electron-impact fragmentation of ZnFBr gas into the cation ZnBr⁺ and the atomic anion F⁻ | CCSD(T)//ωB97X-D3(BJ) (remark: not checked against measurements) | thermochemical threshold energy at 0 K: 10.55 eV
amorphous SiO2 with 4.1 OH per nm², reaction [C2H2N3]* + Ru(tmm)(CO)3 → [C2H2N3]Ru(tmm)(CO)2* + CO (Ru(tmm)(CO)3 = tricarbonyl(trimethylenemethane)ruthenium) at a full inhibitor layer of 1,2,4-triazole (bound by triazole + OH* → C2H2N3* + H2O; 3.4 per nm²), 1.45 nm² cell | r2SCAN+rVV10 (remark: not checked against measurements; an unconfirmed saddle; one patch of a glass that a learned potential made; the slab has a lower form) | transition-state energy (relative to the separated reactants): 1.26 eV | activation barrier (from the adsorbed state): 1.86 eV
pristine W(110), reaction Ru(EtCp)2 → Ru(EtCp)* + EtCp* (Ru(EtCp)2 = bis(ethylcyclopentadienyl)ruthenium) at a full inhibitor layer of 3-hexyne (bound by hexyne → C6H9* + ½ H2; 3.4 per nm²), surface cell area 1.48 nm², p = 10 Pa | transition-state theory on optB88-vdW//r2SCAN+rVV10 (remark: not checked against measurements; from a constrained structure, not a true saddle; its electronic state is in doubt; with estimated vibrations) | log10 of the rate constant of the reaction from the adsorbed state in s⁻¹ (250 °C): -72.0
gaseous SO(OH)2, name: sulfurous acid | ωB97M-V//ωB97X-D3(BJ) | O 2p share of the orbital emptied by vertical ionization: 68 % | S 3p share of the orbital emptied by vertical ionization: 15 % | S 3s share of the orbital emptied by vertical ionization: 9 % | root-mean-square radius of the orbital emptied by vertical ionization: 1.5 Å
amorphous Ga-Zn oxide (Ga:Zn = 1:1), Zn atom (with a share of the trapped electrons; neighbours O at 1.93, 1.97 and 2.10 Å; nearest metal Zn at 2.44 Å; 2.42 Å from the defect) at interstitial H (charge -1; as a hydroxyl; nearest metals Ga at 2.4 Å, Zn at 2.4 Å, Zn at 2.7 Å, Zn at 3.1 Å and Zn at 3.2 Å) | r2SCAN ΔSCF (remark: not checked against measurements; a learned potential made the glass; metals trap two of the electrons, and in HSE06 such forms are almost never as stable as charge +1; includes a lasting rearrangement of the glass; without the cell's charged background, about 0.2 eV higher per unit of positive charge) | core-level Zn 2p binding-energy shift (relative to its element's mean in the defect-free film): 0.30 eV
lone Fe atom on a free-standing graphene membrane with a divacancy, 4 of its perimeter carbon atoms being replaced by O | rev-vdW-DF2 on r2SCAN+rVV10 geometries (remark: not checked against measurements; a lower path may be missing; assumes that the spin changes freely; a lower state that displaces an atom of the sheet isn't counted) | barrier to pass through the sheet from its deepest site: 1.00 eV
tetragonal (P42/nmc) ZrO2 with Sr on 6.25% of the cation sites and compensating vacancies on 3.12% of the O sites, stress-free, one quasi-random Zr30Sr2O62 cell | r2SCAN+rVV10 | mean Born effective charge of Sr: 2.56 e | mean Born effective charge of Zr: 5.40 e | mean Born effective charge of O: -2.69 e
bare NiSi(010) slab cut from the Pnma cell with b as its shortest edge, HfCl4 adsorbed on a full inhibitor layer of butanethiol (bound by BuSH → C4H9S* + H*; 4.4 per nm²), 1.13 nm² supercell | optB88-vdW//r2SCAN+rVV10 (remark: not checked against measurements; the slab has a lower form) | molecular adsorption energy (negative if bound): -0.80 eV
bare Mo(110), surface Mo atom (bonded to 10 Mo, and to Cl of the adsorbate; level with the adsorbate-free surface's top heavy atom; one of 6 alike) beside reacted PCl3 (split into P (on Mo) and 3 × Cl (on Mo)), coverage 0.89 per nm² | r2SCAN on r2SCAN+rVV10 geometries (remark: other products may be lower) | Bader charge of Mo (ground state): 0.16 e | Bader charge of Mo (with the core hole, counting its charge): -0.28 e | range of the initial-state Mo 3d5/2 shifts over the like atoms (highest less lowest): 0.16 eV
gas-phase reaction GaH2(iBu) → GaH + isobutane | transition-state theory on r2SCAN-D4//PBE0-D3(BJ) (remark: not checked against measurements) | log10 of the high-pressure rate constant in s⁻¹ (200 °C): -13.2 | log10 of the high-pressure rate constant in s⁻¹ (300 °C): -8.5 | log10 of the high-pressure rate constant in s⁻¹ (400 °C): -5.2
C-type Dy2O3, Zn_i | r2SCAN (remark: the spin is unsure; a lower state may be missing; 4f moments left out) | unpaired electrons (charge +2): 0.0 | unpaired electrons (charge 0): 0.0 | unpaired electrons (charge -1): 1 | unpaired electrons (charge -2): 0.0 | local moment on the Zn atom (charge -1, in its PAW sphere): 0.16 μB
amorphous In-Ga-Zn oxide (In:Ga:Zn = 1:1:2), O atom (of those within 4 Å) whose 1s level changes most at an O vacancy (charge +2) | LAK with a full core hole on r2SCAN geometries (remark: such values missed their lab check; a learned potential made the glass; some sites aren't minima in HSE06; most sites include a lasting rearrangement of the glass) | onset of the O K-edge absorption (where the cross-section reaches 0.25 Mb, with 1 eV broadening, calibrated to ZnO's measured peak, mean over 16 sites): 531.65 eV | onset of the O K-edge absorption (where the cross-section reaches 0.25 Mb, with 1 eV broadening, calibrated to ZnO's measured peak, lowest of 16 sites): 530.80 eV | onset of the O K-edge absorption (where the cross-section reaches 0.25 Mb, with 1 eV broadening, calibrated to ZnO's measured peak, highest of 16 sites): 532.70 eV | scatter (1σ) of the onset of the O K-edge absorption (over 16 sites): 0.53 eV | centroid of the O K-edge absorption (over 528 to 548 eV, with 1 eV broadening, calibrated to ZnO's measured peak, mean over 16 sites): 538.39 eV | centroid of the O K-edge absorption (over 528 to 548 eV, with 1 eV broadening, calibrated to ZnO's measured peak, lowest of 16 sites): 537.97 eV
the reaction CH3NH2* → CH3NH* + H* on Co(0001) | RPBE//rev-vdW-DF2 | activation barrier from the adsorbed reactant: 1.33 eV | energy of the transition state relative to the gas-phase reactant: 0.94 eV
silicon (001)-2x1 passivated with chlorine except at the sites involved, reaction SiH2Br2(g) → SiH2Br* + Br* (dissociative adsorption) at the two atoms of one dimer (bare Si and bare Si), 2.36 nm² supercell | r2SCAN+rVV10 (remark: not checked against measurements) | adsorption energy before reaction (negative if bound): -0.78 eV | reaction energy (from the separated reactants to the product): -2.42 eV
neon–tin neutral-atom pair in isolation, lowest-lying electronic state obtained | scalar-relativistic r2SCAN | highest occupied orbital energy (0.5 Å apart): -4.84 eV | highest occupied orbital energy (0.6 Å apart): -5.26 eV | highest occupied orbital energy (0.7 Å apart): -5.04 eV | highest occupied orbital energy (0.8 Å apart): -4.73 eV | highest occupied orbital energy (0.9 Å apart): -3.94 eV | highest occupied orbital energy (1 Å apart): -4.62 eV
solid In(hfac)(Me)2, molecular crystal, SG I41/a, 8 f.u./primitive cell, disordered structure treated as ordered | rev-vdW-DF2 (remark: this method missed its lab check on differences between like compounds; melting and decomposition are ignored; this method overstates metal-organics' vapor pressures, on average over tenfold; the volume may be wrong, to judge by measurements; a free molecule has an imaginary mode; this functional's sublimation energies depend on the pseudopotentials) | log10 of the vapor pressure in Pa (-50 °C): -1.5 | log10 of the vapor pressure in Pa (0 °C): 2.1 | log10 of the vapor pressure in Pa (25 °C): 3.4 | log10 of the vapor pressure in Pa (50 °C): 4.6 | sublimation temperature at a vapor pressure of 1 Torr: 274 K